{"compound": "cobalt disilicide", "space_group": "Fm-3m", "system": "chemical (antisite) disorder, S = 0.89, where S = 1 is full order and S = 0 a random alloy, magnetic moments started ferromagnetic", "method": "PBEsol", "mean absolute local magnetic moment [μB]": 0.02, "largest local magnetic moment magnitude [μB]": 1.02}